DFT results

compound & system & functional & remark & I_IR per cell (E ⊥ surface) [km/mol] \\
\hline
otherwise hydrogen-covered silicon (110) face & band of the Si-H stretch of SiH bonded to three Si (3 modes per cell) at the reacting site after the step SiHCl3(g) → SiHCl2* + Cl* (at two bonded surface atoms (bare Si and bare Si)), 1.3 nm² supercell & PBEsol & not checked against measurements; the product may have lower forms & 9.9 \\